Calculations on the Ta2Se–monolayer phosphorene interface with r2SCAN+rVV10 yield an unrelaxed W_sep of 0.362 J/m2, an interfacial spacing of 3.325 Å, a work function Φ of the contact of 3.760 eV and a vacuum-level shift ΔE_vac upon sheet adsorption of 0.514 eV.